First-principles data

Si(111), with one H on each top Si atom, etch step (*Si)SiI3 → *SiI + SiI2(g) (SiI2 leaving), 1.15 nm² cell; r2SCAN+rVV10; Si-I distance at the transition state (a bond that the reaction forms): 2.80 Å; silicon–iodine separation in the transition state for the bond that breaks: 2.67 Å; TS bond distance of the Si–Si bond cleaved in the reaction: 2.81 Å